DFT results

1. AsF$_{5}$Fr$_{2}$O (I4mm, no. 107), neutral $\mathrm{V_{Fr}}$ center, 36 atoms/cell: DFT-PBEsol net spin moment of the cell 1 μB, largest spin moment on one atom 0.223 μB
2. KLaTi2O6 (Imm2), Zr substituting for La, 1 in 4: N12 (remark: doubtful) net spin moment of the cell 0.319 μB, largest spin moment on one atom 0.041 μB
3. InSiS3 (P-31m), Al substituting for Si, 1 in 6: r2SCAN+D3(BJ) net spin moment of the cell 0.998 μB, largest spin moment on one atom 0.142 μB
4. FrNa$_{2}$S$_{4}$Sb (I$\bar{4}$2m, no. 121), $\mathrm{Sn_{Sb}}$ center, site fraction 1/4: BEEF-vdW net spin moment of the cell 0.999 μB, largest spin moment on one atom 0.136 μB
5. kagome-staircase nickel orthovanadate, $\mathrm{Au_{Ni}}$ center (site 2 of 2), site fraction 1/6: AK13 net spin moment of the cell 11 μB, largest spin moment on one atom 1.633 μB
6. betaII-dilithium manganese silicate, neutral $\mathrm{V_{O}}$ center (site 3 of 3), 32 atoms/cell: DFT-PBEsol net spin moment of the cell 20 μB, largest spin moment on one atom 4.094 μB
7. ordered Rb$_{1.5}$Na$_{0.5}$WO$_{4}$ (P$\bar{3}$m1, no. 164), $\mathrm{Cl_{O}}$ center (2-fold site), site fraction 1/24: DFT-PBEsol net spin moment of the cell 1 μB
8. Li$_{2}$O$_{3}$Ta (C2/m, no. 12), neutral $\mathrm{V_{Li}}$ center (site 3 of 3), 36 atoms/cell: DFT-PBEsol (remark: doubtful: the moment doesn't fit the electron count, so bands are partly filled on this k-mesh) net spin moment of the cell 0.687 μB, largest spin moment on one atom 0.053 μB
9. Ag$_{3}$RbSe$_{2}$ (P$\bar{3}$m1, no. 164), $\mathrm{Br_{Se}}$ center, site fraction 1/12: DFT (LDA) net spin moment of the cell 0.996 μB, largest spin moment on one atom 0.187 μB
10. N$_{6}$Zn (P1, no. 1), $\mathrm{C_{N}}$ center (site 5 of 8), site fraction 1/24: DFT-PBEsol (remark: doubtful: it relaxed to a cell whose proportions differ from the given one's by over 8%) net spin moment of the cell 1 μB, largest spin moment on one atom 0.261 μB
11. Cd$_{7}$Se$_{3}$Te$_{4}$ (R3m, no. 160), $\mathrm{Bi_{Te}}$ center (site 2 of 4), site fraction 1/12: MS-PBEl (remark: doubtful: the moment doesn't fit the electron count, so bands are partly filled on this k-mesh) net spin moment of the cell 0.556 μB, largest spin moment on one atom 0.120 μB
12. Cs2KMoF6 (Fm-3m), Ba substituting for Cs, 1 in 6: DFT-HSE06 net spin moment of the cell 8 μB, largest spin moment on one atom 1.984 μB
13. ordered Hg$_{0.5}$Zn$_{0.5}$SnSb$_{2}$ (I$\bar{4}$, no. 82), $\mathrm{Fe_{Sn}}$ center (site 2 of 2), site fraction 1/8: DFT-PBEsol (remark: doubtful: the moment doesn't fit the electron count, so bands are partly filled on this k-mesh) net spin moment of the cell 2.73 μB, largest spin moment on one atom 2.305 μB
14. MgCd2ZnO4 (P1), neutral Mg vacancy, 32-atom cell: DFT-r2SCAN net spin moment of the cell 2 μB, largest spin moment on one atom 0.468 μB
15. CdHg2S3 (Cmc21), Cu substituting for Hg, 1 in 12: DFT-r2SCAN (remark: doubtful) net spin moment of the cell 0.467 μB, largest spin moment on one atom 0.169 μB
16. B8 baria, $\mathrm{Lu_{Ba}}$ center, site fraction 1/18: DFT-r2SCAN (remark: doubtful) net spin moment of the cell 0.006 μB, largest spin moment on one atom 0.000 μB
17. NO$_{2}$SrTa (Pm, no. 6), neutral $\mathrm{V_{Ta}}$ center (next to 3 N and 3 O), 30 atoms/cell: DFT-r2SCAN net spin moment of the cell 0.999 μB, largest spin moment on one atom 0.315 μB
18. Ba2SrCaS4 (P2/m), As substituting for S (next to 3 Ba, 1 Ca and 2 Sr), 1 in 16: r2SCAN+D4 net spin moment of the cell 1 μB, largest spin moment on one atom 0.588 μB
19. KRbU2O6 (Fm-3m), neutral Rb vacancy, 40-atom cell: SCAN+rVV10 net spin moment of the cell 7 μB, largest spin moment on one atom 0.940 μB
20. monoclinic CdH$_{2}$O$_{2}$, $\mathrm{Ag_{Cd}}$ center, site fraction 1/6: DFT (LDA) net spin moment of the cell 1 μB, largest spin moment on one atom 0.403 μB
21. LT-GePtTi, $\mathrm{Zr_{Pt}}$ center, site fraction 1/8: DFT-HSE06 net spin moment of the cell 4 μB, largest spin moment on one atom 0.685 μB
22. Br$_{6}$Na$_{2}$TlY (R3, no. 146), $\mathrm{Pb_{Tl}}$ center, site fraction 1/4: DFT-r2SCAN net spin moment of the cell 1 μB, largest spin moment on one atom 0.413 μB
23. MnMoVW (F$\bar{4}$3m, no. 216), $\mathrm{Ti_{V}}$ center, site fraction 1/8: LDA+U (remark: doubtful: the moment doesn't fit the electron count, so bands are partly filled on this k-mesh) net spin moment of the cell 9.65 μB, largest spin moment on one atom 3.405 μB
24. Bi$_{2}$MnO$_{6}$Zn (R3, no. 146), neutral $\mathrm{V_{Bi}}$ center (site 2 of 2), 30 atoms/cell: r2SCAN+rVV10 net spin moment of the cell 6 μB, largest spin moment on one atom 2.578 μB
25. HfMgO$_{6}$Sc$_{2}$ (R3, no. 146), neutral $\mathrm{Sc_{i}}$ center, 40 atoms/cell: DFT-r2SCAN net spin moment of the cell 1 μB, largest spin moment on one atom 0.119 μB
26. MgSc2Mn (P4/mmm), neutral Sc-on-Mg antisite, 32-atom cell: DFT-HSE06 (remark: doubtful) net spin moment of the cell 23.2 μB
27. Cu$_{2}$MgS$_{4}$Si (Pmn2$_{1}$, no. 31), $\mathrm{Mo_{Mg}}$ center, site fraction 1/4: PBEsol+SOC net spin moment of the cell 1.994 μB, largest spin moment on one atom 1.382 μB, largest orbital moment on one atom, in size 0.008 μB
28. wolframite-type scandium orthotantalate, $\mathrm{Pt_{Sc}}$ center, site fraction 1/4: mBEEF net spin moment of the cell 1 μB, largest spin moment on one atom 0.579 μB
29. AgAlO2 (P63/mmc), Fe substituting for Ag, 1 in 8: DFT-HSE06 net spin moment of the cell 3 μB
30. ordered In$_{0.25}$Ga$_{0.25}$Al$_{0.5}$N (P$\bar{4}$2c, no. 112), neutral $\mathrm{V_{Ga}}$ center, 32 atoms/cell: HLE17 net spin moment of the cell 2.991 μB, largest spin moment on one atom 0.540 μB
31. LiNbO3-type magnesium titanium trioxide, $\mathrm{Fe_{Mg}}$ center, site fraction 1/8: r2SCAN+rVV10 net spin moment of the cell 4 μB, largest spin moment on one atom 3.609 μB
32. ordered Ga$_{0.5}$Al$_{0.5}$P$_{0.25}$As$_{0.75}$ (Pmm2, no. 25), neutral $\mathrm{V_{Ga}}$ center (next to 2 As and 2 P), 32 atoms/cell: DFT-r2SCAN (remark: doubtful: the moment doesn't fit the electron count, so bands are partly filled on this k-mesh) net spin moment of the cell 1.889 μB, largest spin moment on one atom 0.243 μB